First-principles data

Q: What does r²SCAN give for Na2MnSnSe4 [I-4, no. 82] (+2.4% uniaxial strain along [001], other dimensions held)?
A: The total magnetic moment per atom is 0.0 μB/atom.

Q: What does r²SCAN give for TiNb4Mo [F-43m, no. 216]?
A: The bulk modulus B is 171 GPa.